According to HSE06+D3, C4F6 (R-3m) (3 GPa) has an atomic volume of 12 Å^3/atom.

At the SevenNet-0 (machine-learned potential) level, PbMgSSe (R-3m) (R3m order with 12% unlike pairs) shows an atomic volume of 24 Å^3/atom.

According to PET-OMat-S (machine-learned potential), Ge2IrNi3Si2 (Pm) (-2.4% uniaxial strain parallel to [001]) has an atomic volume of 13 Å^3/atom.

At the PBEsol level, Cr4InNiSe8 (F-43m) (+1.5% uniaxial strain parallel to [001]) (remark: doubtful) shows an atomic volume of 20 Å^3/atom.

At the HSE06+D3 level, SbTeBr (P3m1) shows an atomic volume of 33 Å^3/atom.

According to PBEsol, BaVNiAs2 (I-4m2) (spins parallel) has an atomic volume of 20 Å^3/atom.

At the PBEsol level, Te4Ti3 (R-3) (under biaxial strain of +2% in the (0001) plane) shows an atomic volume of 27 Å^3/atom.

At the r2SCAN level, Au3Ni4 (I4/mmm) (in the ferromagnetic phase) shows an atomic volume of 14 Å^3/atom.

At the r2SCAN level, Nb5Pb (Cmmm) shows an atomic volume of 19 Å^3/atom.

According to PET-OMat-S (machine-learned potential), Br4CaNa2 (I4/mmm) has an atomic volume of 36 Å^3/atom.

According to r2SCAN+rVV10, BrISn (Pnma) (under biaxial strain of +1.5% in the (001) plane) has an atomic volume of 35 Å^3/atom.

According to PBEsol, Br6CsI3Rb2 (C2/m) has an atomic volume of 37 Å^3/atom.